{"compound": "Mn2Pt6Ni(001) surface", "space_group": "Fmmm, No. 69", "system": "5.8 Å film", "method": "HSE06", "remark": "not the ground state", "calculated band gap [eV]": 0.0}